DFT results

- Cu₂AuZn (space group Pmm2): r2SCAN ε2 at 3 eV excluding the intraband (Drude) term 7.7, ε2 at 5 eV excluding the intraband (Drude) term 5.3
- Mg₃Au₄In₄ (space group Immm): r2SCAN ε2 at 0.5 eV excluding the intraband (Drude) term 136, ε2 at 0.75 eV excluding the intraband (Drude) term 83, ε2 at 1 eV excluding the intraband (Drude) term 62, ε2 at 1.25 eV excluding the intraband (Drude) term 43, ε2 at 1.5 eV excluding the intraband (Drude) term 32, ε2 at 2 eV excluding the intraband (Drude) term 15
- Y₁₀Ga₃Te₃ (space group P6̄2m): r2SCAN ε2 at 3 eV excluding the intraband (Drude) term 10, ε2 at 5 eV excluding the intraband (Drude) term 7.9
- Fe4Pd5Ag (space group P4/mmm): r2SCAN ε2 at 3 eV excluding the intraband (Drude) term 13, ε2 at 5 eV excluding the intraband (Drude) term 5.5
- SrPd₂GeSi (space group P4/nmm): r2SCAN ε2 at 0.5 eV excluding the intraband (Drude) term 48, ε2 at 0.75 eV excluding the intraband (Drude) term 64, ε2 at 1 eV excluding the intraband (Drude) term 43, ε2 at 1.25 eV excluding the intraband (Drude) term 25, ε2 at 1.5 eV excluding the intraband (Drude) term 19, ε2 at 2 eV excluding the intraband (Drude) term 9.3
- Pt₃IrTe₈ (space group C2/m): r2SCAN+rVV10 ε2 at 0.5 eV excluding the intraband (Drude) term 23, ε2 at 0.75 eV excluding the intraband (Drude) term 28, ε2 at 1 eV excluding the intraband (Drude) term 36, ε2 at 1.25 eV excluding the intraband (Drude) term 31, ε2 at 1.5 eV excluding the intraband (Drude) term 29, ε2 at 2 eV excluding the intraband (Drude) term 25
- La₂YAu₂ (space group P4/mbm): r2SCAN ε2 at 0.5 eV excluding the intraband (Drude) term 92, ε2 at 0.75 eV excluding the intraband (Drude) term 52, ε2 at 1 eV excluding the intraband (Drude) term 47, ε2 at 1.25 eV excluding the intraband (Drude) term 40, ε2 at 1.5 eV excluding the intraband (Drude) term 21, ε2 at 2 eV excluding the intraband (Drude) term 10
- NbIrGa (space group P6̄2m): r2SCAN ε2 at 0.5 eV excluding the intraband (Drude) term 18, ε2 at 0.75 eV excluding the intraband (Drude) term 23, ε2 at 1 eV excluding the intraband (Drude) term 14, ε2 at 1.25 eV excluding the intraband (Drude) term 20, ε2 at 1.5 eV excluding the intraband (Drude) term 25, ε2 at 2 eV excluding the intraband (Drude) term 30
- TiAgAuZn (space group F4̄3m): r2SCAN ε2 at 3 eV excluding the intraband (Drude) term 11, ε2 at 5 eV excluding the intraband (Drude) term 11
- Y₃PtCu₃ (space group Imm2): r2SCAN ε2 at 0.5 eV excluding the intraband (Drude) term 76, ε2 at 0.75 eV excluding the intraband (Drude) term 50, ε2 at 1 eV excluding the intraband (Drude) term 46, ε2 at 1.25 eV excluding the intraband (Drude) term 33, ε2 at 1.5 eV excluding the intraband (Drude) term 20, ε2 at 2 eV excluding the intraband (Drude) term 9.9
- BaPtZn₂ (space group R3̄m): r2SCAN ε2 at 3 eV excluding the intraband (Drude) term 7.2, ε2 at 5 eV excluding the intraband (Drude) term 4.6
- HfCo6P4 (space group P-6m2): r2SCAN ε2 at 0.5 eV excluding the intraband (Drude) term 25, ε2 at 0.75 eV excluding the intraband (Drude) term 32, ε2 at 1 eV excluding the intraband (Drude) term 32, ε2 at 1.25 eV excluding the intraband (Drude) term 24, ε2 at 1.5 eV excluding the intraband (Drude) term 23, ε2 at 2 eV excluding the intraband (Drude) term 21
- V₂RhC (space group R3m): r2SCAN ε2 at 3 eV excluding the intraband (Drude) term 18, ε2 at 5 eV excluding the intraband (Drude) term 11
- LaPdP (space group I4₁md): r2SCAN ε2 at 0.5 eV excluding the intraband (Drude) term 8.1, ε2 at 0.75 eV excluding the intraband (Drude) term 8.1, ε2 at 1 eV excluding the intraband (Drude) term 10, ε2 at 1.25 eV excluding the intraband (Drude) term 20, ε2 at 1.5 eV excluding the intraband (Drude) term 24, ε2 at 2 eV excluding the intraband (Drude) term 14
- TiPd₄Zn₂In (space group P4/mmm): r2SCAN ε2 at 0.5 eV excluding the intraband (Drude) term 44, ε2 at 0.75 eV excluding the intraband (Drude) term 32, ε2 at 1 eV excluding the intraband (Drude) term 21, ε2 at 1.25 eV excluding the intraband (Drude) term 20, ε2 at 1.5 eV excluding the intraband (Drude) term 17, ε2 at 2 eV excluding the intraband (Drude) term 23
- Sr₃Ge₅ (space group Cmcm): r2SCAN ε2 at 3 eV excluding the intraband (Drude) term 15, ε2 at 5 eV excluding the intraband (Drude) term 7.3
- Fe₅B₂ (space group Cmmm): r2SCAN ε2 at 3 eV excluding the intraband (Drude) term 15, ε2 at 5 eV excluding the intraband (Drude) term 7.3
- SrMgZn₂Ga (space group I4mm): r2SCAN ε2 at 3 eV excluding the intraband (Drude) term 13, ε2 at 5 eV excluding the intraband (Drude) term 3.6
- Ba2AgZn2Al (space group Ibam): r2SCAN ε2 at 3 eV excluding the intraband (Drude) term 7.4, ε2 at 5 eV excluding the intraband (Drude) term 3.9
- SrRhPtGa₂ (space group P4/nmm): r2SCAN ε2 at 3 eV excluding the intraband (Drude) term 8.2, ε2 at 5 eV excluding the intraband (Drude) term 4.9
- Ca2Pd5Bi (space group I4mm): r2SCAN ε2 at 0.5 eV excluding the intraband (Drude) term 41, ε2 at 0.75 eV excluding the intraband (Drude) term 46, ε2 at 1 eV excluding the intraband (Drude) term 44, ε2 at 1.25 eV excluding the intraband (Drude) term 32, ε2 at 1.5 eV excluding the intraband (Drude) term 29, ε2 at 2 eV excluding the intraband (Drude) term 16
- Au₄Ga₂Sn₅ (space group C2/m): r2SCAN ε2 at 0.5 eV excluding the intraband (Drude) term 181, ε2 at 0.75 eV excluding the intraband (Drude) term 95, ε2 at 1 eV excluding the intraband (Drude) term 62, ε2 at 1.25 eV excluding the intraband (Drude) term 43, ε2 at 1.5 eV excluding the intraband (Drude) term 32, ε2 at 2 eV excluding the intraband (Drude) term 19
- Ti5Rh6Au (space group Immm): r2SCAN ε2 at 3 eV excluding the intraband (Drude) term 28, ε2 at 5 eV excluding the intraband (Drude) term 10
- Pr₃Ni₄Ge₄ (space group Immm): r2SCAN ε2 at 0.5 eV excluding the intraband (Drude) term 64, ε2 at 0.75 eV excluding the intraband (Drude) term 45, ε2 at 1 eV excluding the intraband (Drude) term 27, ε2 at 1.25 eV excluding the intraband (Drude) term 21, ε2 at 1.5 eV excluding the intraband (Drude) term 15, ε2 at 2 eV excluding the intraband (Drude) term 12